Computed values

crystal; space group; case; functional; remark; result; experimental value
ZrTa3C4; Pmmm; -; DFT (r2SCAN); -; "density 12.29 g/cm³; mean distance to the nearest neighbour 2.238 Å; lattice constant a 3.189 Å; lattice constant b 4.521 Å; lattice constant c 6.394 Å; mean distance from the Zr site to its 6 nearest neighbours 2.286 Å"; -
Zn5MgSe6; Pmm2; -; DFT (r2SCAN); -; volume 23.3 Å³ per atom; -
HfTaNbC3; Imm2; -; SevenNet-0 (machine-learned potential); -; "shear modulus (Hill average) 135.9 GPa; Young's modulus (Hill average) 353.5 GPa; Poisson's ratio (Hill average) 0.300; longitudinal speed of sound in a polycrystal 6.412 km/s; transverse speed of sound in a polycrystal 3.426 km/s; elastic Debye temperature 502.3 K"; -
ordered InGaGeTe2.5Se0.5; Amm2; -; DFT (PBEsol); -; formation energy -0.19 eV per atom; -
ordered ZnSe0.25S0.5Te0.25; I-4; +2% biaxial (100) strain at constant perpendicular cell length; HISS; -; computed band gap 2.84 eV; -
cubic BaFeO3; Pm-3m; +1.2% biaxial strain in the (111) plane; HISS; -; "density of states within about 0.2 eV of the Fermi level 0.089 states/eV per atom; spin polarisation near the Fermi level 100 %; largest spin moment on one atom 3.879 μB; energy relative to the unstrained cell 4.023 meV/atom; mean in-plane stress, positive in tension 4.314 GPa"; -
ordered Hf0.75Ti0.25N; Pmm2; -; DFT (PBEsol); -; volume 10.9 Å³ per atom; -
CuSiO3; Pmma; -1% (001) biaxial strain; vdW-DF-C09; not the ground state; largest spin moment on one atom 0.611 μB; -
Mo3TaNb4; P4/mmm; -; DFT (PBEsol); -; "lowest optical phonon at the zone centre (negative if imaginary) 51.26 cm⁻¹; resistivity from phonons at 300 K (in the basal plane) 6.666 μΩ cm; resistivity from phonons at 300 K (along c) 9.399 μΩ cm; electron-phonon coupling constant λ 0.362; electrons' mean free path at 300 K 9.876 nm"; -
ZnGeO3; C2/m; -; DFT (r2SCAN); without LO-TO splitting; highest zone-center phonon frequency 790 cm⁻¹; -
GaIn5Se3S3; P3m1; +0.75% (0001) biaxial strain; r2SCAN+D3(BJ); -; "energy relative to the unstrained cell 0.918 meV/atom; mean in-plane stress, positive in tension 0.714 GPa"; -
AlAgS2; P3m1; [0001]–[11-20] shear strain: +1.12%; hybrid DFT (HSE06); -; "mean distance to the nearest neighbour 2.410 Å; shortest distance from Al to its first shell of neighbours 2.374 Å; longest distance from Al to its first shell of neighbours 2.462 Å"; -
ZnCuPdSr; R3m; -; DFT (PBEsol); without LO-TO splitting; highest zone-center phonon frequency 223 cm⁻¹; -
ZnHfMg; I4mm; -; r2SCAN+rVV10; -; "resistivity times mean free path, ρλ (in the basal plane) 10.09 10⁻¹⁶ Ω m²; resistivity times mean free path, ρλ (along c) 33.83 10⁻¹⁶ Ω m²"; -
Li4HF3; Pm-3m; [110]–[001] shear strain: +0.75%; DFT (r2SCAN); -; "energy relative to the unstrained cell 0.088 meV/atom; shear stress 0.471 GPa"; -
GaZr2C; R3m; -; DFT (PBEsol); doubtful: the cell's symmetry or starting geometry may have kept it from a lower structure; "resistivity from phonons at 300 K (in the basal plane) 20.54 μΩ cm; resistivity from phonons at 300 K (along c) 120.0 μΩ cm; electron-phonon coupling constant λ 0.414; electrons' mean free path at 300 K 7.176 nm"; -
MgIn2P2; P63/mmc; -; r2SCAN+SOC; -; density of states within about 0.2 eV of the Fermi level 0.035 states/eV per atom; -
ordered Si0.75Ge0.25O2; R-3; -; rigid-ion Morse (force field); -; volume 8.2 Å³ per atom; -
YMg3; P63/mmc; on the lattice of YAl3; DFT (r2SCAN); -; density of states within about 0.2 eV of the Fermi level 0.562 states/eV per atom; -
Cu2AgPd3; P-3m1; -; DFT (r2SCAN); -; density of states within about 0.2 eV of the Fermi level 0.445 states/eV per atom; -
Pd4Mo; I4/m; +3% (001) biaxial strain; MEAM (force field); -; volume 15.0 Å³ per atom; -
YTi2N3; I4/mmm; -; DFT (r2SCAN); -; volume 11.3 Å³ per atom; -
Al2GaAs3; I-4m2; -1.2% (110) biaxial strain; PET-OMAD-S (machine-learned potential); -; volume 22.6 Å³ per atom; -
ZnAsS3; C2/m; constrained to the ZnPS3 lattice; HSE06+D3(BJ); -; lowest optical phonon at the zone centre (negative if imaginary) 58.17 cm⁻¹; -
Zn4ZrY; F-43m; -; hybrid DFT (HSE06); -; computed band gap 0.00 eV; -
AgScS2; P-3m1; -; PBE0; -; computed band gap 2.62 eV; -
ordered CaCu2Te1.5Se0.5; Cm; -; MVS; -; hole mass (harmonic mean over directions) 0.378 m_e; -
Pt2AuCu; P4/mmm; on the lattice of Ni2AuCu; PET-OMat-S (machine-learned potential); -; lowest optical phonon at the zone centre (negative if imaginary) 140.8 cm⁻¹; -
AlMoSb; I4mm; -; AM05; -; density of states within about 0.2 eV of the Fermi level 0.127 states/eV per atom; -
ScTlF6; R-3; P = 5 GPa; DFT (r2SCAN); -; computed smallest direct gap 4.787 eV; -
R-phase FeBiO3; -; +1% (10-10) biaxial strain; DFT (PBEsol); -; net magnetic moment 0.00 μB per atom; FeBiO3 (perovskite): saturation moment per atom 0.01 μB (in a saturating field, 5 K, weak ferromagnetism of canted antiferromagnet, epitaxial film, SQUID magnetometry)
ZrBa2Li2S5; C2/m; -; DFT (r2SCAN); -; "shortest distance from Zr to its first shell of neighbours 2.535 Å; longest distance from Zr to its first shell of neighbours 2.664 Å"; -